When gaseous Sc(OH)2 (name: dihydroxoscandium) is calculated with ωB97M-V//ωB97X-D3(BJ), the proportion of Sc 4s character in the vertically ionised molecular orbital is 62 %, the proportion of Sc 3d character in the vertically ionised molecular orbital is 24 %, the fraction of the orbital vacated by vertical ionization not spanned by the occupied free-atom shells is 14 % and the rms radius of the hole orbital for vertical ionization is 1.8 Å.
When gaseous Sc(NH2) (name: amidoscandium) is calculated with ωB97M-V//ωB97X-D3(BJ) (remark: not a one-electron transition, so may not be a spectrum's first strong band), the proportion of Sc 4s character in the vertically ionised molecular orbital is 75 %, the proportion of Sc 3d character in the vertically ionised molecular orbital is 16 %, the fraction of the orbital vacated by vertical ionization not spanned by the occupied free-atom shells is 8 % and the rms radius of the hole orbital for vertical ionization is 1.9 Å.